First-principles data

crystal & symmetry & system & theory & work function Φ [eV] & lab value \\
\hline
tetragonal SrCu$_2$Sb$_2$ & P4/nmm & (111) face & r2SCAN+rVV10 & 4.14 & - \\
orthorhombic Ho$_3$Fe$_4$Ge$_4$ & Immm & (011) face & r2SCAN & 3.22 & - \\
half-Heusler YPtBi & - & (100) face & r2SCAN+rVV10 & 3.84 & - \\
orthorhombic La$_2$In$_3$Sn$_3$ & Pmmm & (112) face & r2SCAN & 3.72 & - \\
orthorhombic Mn$_3$Co & Cmcm & (001) face & r2SCAN & 4.59 & - \\
cubic PtPb$_2$ & Fm-3m & (331) face & r2SCAN & 4.01 & - \\
B27 TiSi & - & (001) face & r2SCAN & 3.95 & - \\
rhombohedral ZrNb$_3$C$_4$ & R-3m & (01-18) face & r2SCAN & 3.48 & - \\
Mo & Im-3m & (111) surface & r2SCAN & 4.01 & work function = 4.36 eV (bcc, single crystal, (111) face) \\
monoclinic WGeAs & C2/m & (001) face & PBEsol & 5.03 & - \\
NaAgGa6 & P4/mmm & (101) surface & r2SCAN & 3.75 & - \\
rhombohedral Y$_3$Pd$_2$ & R-3 & (0001) face & r2SCAN+rVV10 & 3.25 & - \\
monoclinic LiTi$_3$O$_6$ & C2/c & (111) face & r2SCAN & 3.37 & - \\
monoclinic Sc$_5$Ge$_2$ & C2/c & (110) face & r2SCAN & 3.04 & - \\
orthorhombic Sr$_3$MgZn$_3$ & Cmcm & (010) face & r2SCAN & 2.22 & - \\
Sc3Te2S2 & C2/m & (001) surface & r2SCAN+rVV10 & 4.48 & - \\
Hf3InC2 & P63/mmc & (10-10) surface & r2SCAN & 3.70 & - \\
Ba3Cu4As4 & C2/m & (011) surface & r2SCAN & 2.38 & - \\
trigonal TiTa$_6$Nb$_2$ & P-3m1 & (20-23) face & r2SCAN & 3.68 & - \\
tetragonal Zr$_2$Zn & I4/mmm & (102) face & r2SCAN+rVV10 & 3.83 & - \\
half-Heusler MnAuSn & - & (100) face & r2SCAN & 4.43 & - \\
LaAg4Ga2 & Cmmm & (150) surface & r2SCAN & 3.94 & - \\
Th3Au & Cmcm & (010) surface & r2SCAN+rVV10 & 3.28 & - \\
rhombohedral Ge$_2$Te$_3$ & R-3m & (01-15) face & r2SCAN+rVV10 & 5.16 & - \\
hexagonal Sc$_2$Ni$_3$Be & P6$_3$/mmc & (10-10) face, spin-unpolarized & r2SCAN & 3.51 & - \\
Sc3MgIn & Cmcm & (001) surface & r2SCAN & 3.64 & - \\
La3Nb8O24 & C2/m & (42-1) surface & r2SCAN & 4.58 & - \\
Rh2TaGa & I4/mmm & (213) surface & r2SCAN & 4.61 & - \\
Dy5AuTl4 & P4/mmm & (110) surface & PBEsol & 3.59 & - \\
monoclinic Ni$_5$Ru$_2$ & C2/c & (31-2) face & r2SCAN & 4.80 & - \\
monoclinic La$_4$Bi$_3$Se & P2/c & (10-1) face & r2SCAN+rVV10 & 3.29 & - \\
B27-TiB & - & (102) face & r2SCAN & 4.20 & - \\